{"compound": "β-Si3N4(10-10) with 4.5 × 10¹⁴ NH2/cm² and 4.5 × 10¹⁴ NH/cm²", "system": "etch step (*N)2SiF2 + HCl(g) → (*N)SiClF2 + *NH (HCl breaking the Si-N back bond; once the site has reacted with 1 HF), 1.32 nm² slab model", "method": "RPBE//r2SCAN+rVV10", "remark": "r2SCAN+rVV10 missed its lab check on barriers; a higher saddle may lie on the way; the saddle covers only a later part of the step; the saddle covers only part of the step", "reverse barrier [eV]": 1.43}
{"compound": "amorphous SiO2 bearing 2.1 trimethylsiloxy groups and 2.1 OH groups per nm²", "system": "etch step (*O)3Si(OSi(CH3)3) + HCl(g) → (*O)3SiCl + Si(CH3)3(OH)(g) (HCl replacing OSi(CH3)3), initial coordination shell of the reacting Si: 4 O at 1.59, 1.61, 1.65 and 1.65 Å, scissile bond 1.59 Å, supercell area 1.45 nm²", "method": "RPBE//r2SCAN+rVV10", "remark": "r2SCAN+rVV10 missed its lab check on barriers; a higher saddle may lie on the way; one patch of a glass that a learned potential made; one site of one small amorphous model; the saddle covers only a later part of the step; the saddle covers only part of the step", "activation energy of the reverse reaction starting from the adsorbed products [eV]": 0.89}
{"compound": "Ge(111), with one H on each top Ge atom", "system": "etch step (*Ge)GeF3 + HF(g) + H2O(g) → *GeH + GeF4(g) + H2O(g) (HF breaking the last Ge-Ge back bond, with H2O as the proton's relay; once the site has reacted with 2 HF), 1.25 nm² cell", "method": "HSE06-D3(BJ)//r2SCAN+rVV10", "remark": "r2SCAN+rVV10 missed its lab check on barriers; a barrierless path may exist; a lower path may exist; may include the relief of strain in an etched pit; other bonds change too", "activation energy of the reverse reaction starting from the adsorbed products [eV]": 0.83}
{"compound": "Ge dangling bond backed by two Si and one Ge near the interface of SiO2 on relaxed Si0.75Ge0.25(001)", "system": "0.9 Å into the Si0.75Ge0.25 from interface 1, total charge +1, reaction: Ge-H → bare Ge + H in a nearby bond", "method": "HSE", "remark": "one path at one site in one model; the products have a lower arrangement; this method missed its lab check", "reverse barrier [eV]": 0.32}